First-principles data

Within DFT-PBE, HfTi$_{3}$C$_{4}$ (P$\bar{4}$3m, no. 215) (remark: doubtful) is found to have a directionally averaged hole effective mass (harmonic mean) of 0.759 mₑ.
Within revPBE+D3, trigonal Se (P3221) (-2.25% uniaxial strain along [11-20], other dimensions held) is found to have a directionally averaged hole effective mass (harmonic mean) of 0.296 mₑ, an E(ε) − E(0) of 1.269 meV per atom and an axial stress under uniaxial loading (tensile positive) of -0.701 GPa. When unstrained Se (trigonal, P3121) is measured, the hole mass is 1.4 m_e (density-of-states).
Within r2SCAN+D3(BJ), In$_{4}$Se$_{3}$S (P3m1, no. 156) is found to have a directionally averaged hole effective mass (harmonic mean) of 0.253 mₑ.
Within PBEsol+D3(BJ), Al4S3Se3 (P2/m) (+1.5% uniaxial strain along [100], other dimensions held) (remark: doubtful) is found to have a directionally averaged hole effective mass (harmonic mean) of 0.488 mₑ.
CdZn$_{4}$S$_{5}$ (P3m1, no. 156) (-1% biaxial strain in the (0001) plane) was studied in mBJ, where its directionally averaged hole effective mass (harmonic mean) equals 0.872 mₑ.
Within DFT-r2SCAN, VNbO$_{5}$ (Pm, no. 6) is found to have a directionally averaged hole effective mass (harmonic mean) of 2.006 mₑ.
A sheet of Sn3Ge5S4Se4 was studied in GLLB-SC, where its directionally averaged hole effective mass (harmonic mean) equals 0.208 mₑ.
Ca₂AsBr (P-6m2, No. 187) was studied in optB88-vdW, where its directionally averaged hole effective mass (harmonic mean) equals 0.844 mₑ, its Hill shear modulus equals 10.28 GPa, its E$_{Hill}$ equals 27.96 GPa and its Hill-averaged Poisson ratio equals 0.359.
Within DFT-PBE, gamma-silicon nitride (Fd$\bar{3}$m, no. 227) (at 16 GPa) (remark: doubtful) is found to have a directionally averaged hole effective mass (harmonic mean) of 0.768 mₑ.
TiSiC$_{2}$ (P3m1, no. 156) was studied in WC (remark: doubtful), where its directionally averaged hole effective mass (harmonic mean) equals 1.001 mₑ.
Within DFT-PBEsol, Ca2MgH4P2O10 (P-1) (+1% biaxial strain in the (001) plane) (remark: doubtful) is found to have a directionally averaged hole effective mass (harmonic mean) of 3.073 mₑ.
Within WC, beta-silicon carbide (-2.4% uniaxial strain along [001]) is found to have a directionally averaged hole effective mass (harmonic mean) of 0.516 mₑ, an E(ε) − E(0) of 6.155 meV per atom and an axial stress under uniaxial loading (tensile positive) of -7.318 GPa. In the lab, unstrained SiC (3C, F-43m) shows a hole mass of 0.45 m_e.
BeCdZn$_{6}$S$_{8}$ (P$\bar{4}$2m, no. 111) was studied in DFT-PBE, where its directionally averaged hole effective mass (harmonic mean) equals 0.413 mₑ, its Hill shear modulus equals 32.29 GPa, its E$_{Hill}$ equals 83.91 GPa, its C$_{11}$ equals 96.25 GPa and its C$_{12}$ equals 55.26 GPa.
Within rev-vdW-DF2, chromium thiophosphate (C2/m, no. 12) (-0.75% biaxial strain in the (001) plane) (remark: doubtful) is found to have a directionally averaged hole effective mass (harmonic mean) of 1.126 mₑ.
Sr$_{2}$HfTiO$_{6}$ (Pmm2, no. 25) (+1.5% biaxial strain in the (001) plane) was studied in DFT-r2SCAN (remark: doubtful), where its directionally averaged hole effective mass (harmonic mean) equals 1.421 mₑ.
Within PBE+U, AgCdVO$_{4}$ (Pnma, no. 62) (-1.2% uniaxial strain along [001]) is found to have a directionally averaged hole effective mass (harmonic mean) of 2.315 mₑ.
Within DFT (LDA), protactinium oxytribromide (C2/m, no. 12) (remark: doubtful) is found to have a directionally averaged hole effective mass (harmonic mean) of 2.107 mₑ.
NaPbI$_{3}$ (Pm$\bar{3}$m, no. 221) was studied in DFT-PBEsol, where its directionally averaged hole effective mass (harmonic mean) equals 0.129 mₑ.
InGa5N6 (Cm) was studied in DFT-PBE, where its directionally averaged hole effective mass (harmonic mean) equals 0.367 mₑ.
Pb2LaNbO6 (Pmm2) (-1% uniaxial strain along [001]) was studied in DFT-PBE (remark: doubtful), where its directionally averaged hole effective mass (harmonic mean) equals 0.982 mₑ.
A nanosheet of platinum ditelluride (+2.25% uniaxial strain along a shortest lattice vector) was studied in DFT-PBEsol, where its directionally averaged hole effective mass (harmonic mean) equals 0.457 mₑ, its E(ε) − E(0) equals 4.421 meV per atom and its uniaxial stress (tension positive) equals 1.400 N/m.
GaAlP$_{2}$ (R3m, no. 160) was studied in GLLB-SC, where its directionally averaged hole effective mass (harmonic mean) equals 0.299 mₑ.
Cd$_{3}$SeTe$_{2}$ (Imm2, no. 44) (-1.5% biaxial strain in the (010) plane) was studied in DFT-r2SCAN, where its directionally averaged hole effective mass (harmonic mean) equals 0.217 mₑ, its E(ε) − E(0) equals 3.529 meV per atom and its ⟨σ$_{∥}$⟩ (tension positive) equals -1.032 GPa.
Sc5In2N7 (C2/m) (-2.25% biaxial strain in the (001) plane) was studied in DFT-r2SCAN (remark: doubtful), where its directionally averaged hole effective mass (harmonic mean) equals 0.515 mₑ and its E(ε) − E(0) equals 18.33 meV per atom.
MgZn$_{4}$S$_{4}$Se (R3m, no. 160) (+1.5% uniaxial strain along [1-100]) was studied in DFT (LDA), where its directionally averaged hole effective mass (harmonic mean) equals 0.389 mₑ, its E(ε) − E(0) equals 1.124 meV per atom and its axial stress under uniaxial loading (tensile positive) equals 1.303 GPa.
Within r2SCAN+D3(BJ)-ATM, In$_{5}$BN$_{6}$ (P31m, no. 157) is found to have a directionally averaged hole effective mass (harmonic mean) of 0.187 mₑ.
Within DFT-PBEsol, InGaO$_{3}$ (Cm, no. 8) (+2% uniaxial strain along [010], other dimensions held) is found to have a directionally averaged hole effective mass (harmonic mean) of 2.188 mₑ, an E(ε) − E(0) of 3.745 meV per atom and an axial stress under uniaxial loading (tensile positive) of 4.891 GPa.
WSeTe (P6$_{3}$mc, no. 186) (+2% uniaxial strain along [11-20], other dimensions held) was studied in DFT (LDA), where its directionally averaged hole effective mass (harmonic mean) equals 0.910 mₑ.
Within PBE+D3(BJ), Sn$_{3}$S$_{5}$Se (P3m1, no. 156) (-2.25% biaxial strain in the (0001) plane, other dimensions held) is found to have a directionally averaged hole effective mass (harmonic mean) of 0.481 mₑ, an E(ε) − E(0) of 12.10 meV per atom and a ⟨σ$_{∥}$⟩ (tension positive) of -3.861 GPa.
Cs$_{2}$Ge$_{2}$Cl$_{3}$Br$_{3}$ (Cm, no. 8) was studied in DFT-PBE, where its directionally averaged hole effective mass (harmonic mean) equals 0.188 mₑ, its Hill shear modulus equals 5.62 GPa, its E$_{Hill}$ equals 13.83 GPa, its Hill-averaged Poisson ratio equals 0.231 and its aggregate compressional wave velocity V$_{P}$ equals 2.159 km/s.
Within DFT-r2SCAN, In2Ge2O5 (P-3m1) is found to have a directionally averaged hole effective mass (harmonic mean) of 1.209 mₑ.
Within DFT-PBEsol, Sc$_{2}$GaAlO$_{6}$ (Cm, no. 8) (remark: doubtful) is found to have a directionally averaged hole effective mass (harmonic mean) of 1.759 mₑ.